{"compound": "GaN", "space_group": "P63mc", "system": "ordered alloy with Sc on 1 of 6 Ga sites, wurtzite structure, neutral Ga5ScN6 cell of symmetry P31m, in shear on (10-10) along [-12-10], other stresses relaxed", "method": "r2SCAN", "separation of the gallium–nitrogen neighbours most extended by the load when sheared to 0% strain [Å]": 1.982, "separation of the gallium–nitrogen neighbours most extended by the load when sheared to 1.4% strain [Å]": 1.986, "separation of the gallium–nitrogen neighbours most extended by the load when sheared to 3.5% strain [Å]": 1.993, "separation of the gallium–nitrogen neighbours most extended by the load when sheared to 7% strain [Å]": 2.004, "separation of the gallium–nitrogen neighbours most extended by the load when sheared to 10.5% strain [Å]": 2.016, "separation of the gallium–nitrogen neighbours most extended by the load when sheared to 14% strain [Å]": 2.028}